Calculated properties

Crystal; Space group; Case; Method; Remark; Substitution energy [eV]
TiV8Mo3; P3m1; Ta substituting for Mo (next to 3 Mo, 1 Ti and 12 V), 1 in 9; SevenNet-l3i5 (machine-learned potential); -; -0.21
Cd2ZnWO6; P2_1/c, monoclinic; antimony atom occupying a zinc lattice site, 1 in 4; WC; doubtful: it includes the strain energy of another functional's geometry; 2.50
Sr2CaPbSe4; P2/m, monoclinic; aluminum atom occupying a lead lattice site, 1 in 4; r2SCAN+rVV10; -; 1.32
CdCN2; R-3m, rhombohedral; molybdenum atom occupying a cadmium lattice site, 1 in 8; r2SCAN; -; 1.66
Ni6PtGe4; P3m1, trigonal; indium atom occupying a germanium lattice site (site 1 of 4), 1 in 12; PET-OMat-S (machine-learned potential); -; 0.31
Y4O; Pm-3m; Cl substituting for O, 1 in 8; SevenNet-0 (machine-learned potential); -; 3.18
Ti3MoC3N; R3m; B substituting for C (site 1 of 3), 1 in 12; HSE06; -; 0.05
Lu2Si2O7; C2/m; Se substituting for O (site 3 of 3), 1 in 28; vdW-DF-cx; doubtful: it includes the strain energy of another functional's geometry; 5.10
Au3Ag12Cu; P4/mmm, tetragonal; palladium atom occupying a gold lattice site (site 1 of 2), 1 in 6; r2SCAN; -; -0.03
Sc3Cu4Si4; C2/m, monoclinic; lead atom occupying a silicon lattice site (3-fold site), 1 in 12; HSE06; -; 1.58
Mo3S4; R-3; Se substituting for S (3-fold site), 1 in 16; PBEsol; -; 0.29
C11b Cr2Al; I4/mmm; Be substituting for Al, 1 in 9; BLYP; doubtful: it includes the strain energy of another functional's geometry; 0.78